First-principles data

rhombohedral perovskite LaAlO$_{3}$, H-vacancy pair ($\mathrm{H_{i}}$–$\mathrm{Vac_{Al}}$), charge -2, C1 symmetry, local vibrational mode: the only one, mainly a stretch of O-H
functional: r2SCAN
remark: the structure changed as it relaxed
1D anharmonic fundamental frequency along this mode: 3284 cm-1
anharmonic v = 0 → 2 transition wavenumber: 6358 cm-1
anharmonically corrected fundamental band position after H-to-D exchange: 2433 cm-1
hydrogen-to-deuterium ratio of anharmonic vibrational wavenumbers: 1.350
anharmonic frequency shift relative to the harmonic value: -5.8 %

monoclinic HfO$_{2}$, H-La pair ($\mathrm{H_{i}}$–$\mathrm{La_{Hf}}$), charge 0, C1 symmetry, local vibrational mode: the highest of 2, mainly a stretch of O-H
functional: r2SCAN
remark: the neighbours' giving way would lower it by roughly 2%
1D anharmonic fundamental frequency along this mode: 3307 cm-1
anharmonic v = 0 → 2 transition wavenumber: 6408 cm-1
anharmonically corrected fundamental band position after H-to-D exchange: 2445 cm-1
hydrogen-to-deuterium ratio of anharmonic vibrational wavenumbers: 1.353
anharmonic frequency shift relative to the harmonic value: -5.6 %